First-principles data

When the (112) surface of FePd12Sn3 (P4/mmm) is calculated with r²SCAN, the surface energy is 1.48 J/m².